Calculated properties

Calculations on BP3N6 (P2_1) with DFT (r2SCAN) yield a rigidity modulus of 142 GPa and an elastic modulus (E) of 345 GPa.